DFT results

When rhombohedral C1 F1 Na3 O3 [R32] is calculated with r2SCAN, the net magnetic moment is 0.0 μB/atom.
When orthorhombic Li1 O2 Tl1 [Pmc2_1] is calculated with r2SCAN, the volume is 14 Å³/atom.
When rhombohedral Be1 Bi1 Hf1 [R-3m] is calculated with r2SCAN, the density is 10.18 g/cm³, the energy above competing phases is 89 meV/atom, the cohesive energy is 4.30 eV/atom and the states at Fermi level is 0.53 per eV per atom.
We ran HSE06 on tetragonal K2 Li1 Sb2 Sc1 [P-4m2] and found that its calculated least direct gap is 2.22 eV.
When CaGdTi3N5 [R3m] is calculated with r2SCAN, the formation energy is -1.7 eV/atom.
We ran r²SCAN+rVV10 on monoclinic Br1 Cl1 Cu1 [P2_1] and found that its volume is 22 Å³/atom.
When trigonal Ca1 F6 Pb2 [P-3] is calculated with r2SCAN, the formation energy is -3.1 eV/atom.
We ran r2SCAN on monoclinic Ce1 Cl2 F1 [C2/c] and found that its density is 4.08 g/cm³, its energy above competing phases is 9 meV/atom and its cohesive energy is 5.12 eV/atom.